1. ordered Cs0.5Rb0.5BrF6 (R-3m): TM (remark: doubtful: it includes the strain energy of another functional's geometry) alloy formation enthalpy from the R-3m parent compounds CsBrF6 and RbBrF6 1.521 meV/atom